Computed values

Formula; Symmetry; Case; Theory; Formation energy [eV per atom]
CuAl2-type iron distannide; -; moments aligned ferromagnetically; PBEsol; -0.1
AuGaS2; P-6m2; -; PBE+D3(BJ); -0.2